Simulation summary

a parallel bilayer of MoGe2N4 sliding from AbBcBbA BcCaCcB to AbBcBbA CaAbAaC stacking (bottom-up stacking notation, uppercase anions) was studied in optB86b-vdW (remark: not checked against measurements), where its energy of a shear domain wall (Frenkel-Kontorova model) equals 1.548 eV/nm, its energy of a tensile domain wall (Frenkel-Kontorova model) equals 2.647 eV/nm and its width of a tensile domain wall (Frenkel-Kontorova model) equals 10.46 nm.